Crystal; Symmetry; Case; Functional; Result
Li4SnO4; Cmcm; -; MACE-MPA-0 (machine-learned potential); Debye temperature derived from elastic moduli 512.5 K
WRh3; P63/mmc; Ca substituting for W, 1 in 6; PBEsol; DOS within ~0.4 eV of EF 0.684 states/eV per atom